Simulation summary

Crystal; Space group; Theory; States at Fermi level with spin-orbit coupling [per eV per atom]; Cohesive energy with spin-orbit coupling [eV/atom]
monoclinic Ta3Be2B4; C2/m; r²SCAN; 0.17; 6.83